Calculated properties

h-boron nitride (No. 194), Be substitutional on B, at the measured lattice, charge -1
functional: r2SCAN
remark: such values missed their lab check, which had only other elements
initial-state B 1s core-level binding-energy shift relative to the perfect crystal, averaged over 6 atoms 2.5 Å from the defect center: -1.42 eV
initial-state chemical shift of the boron 1s binding energy for one atom 3.6 Å from the centre of the defect, referenced to the perfect lattice: -0.51 eV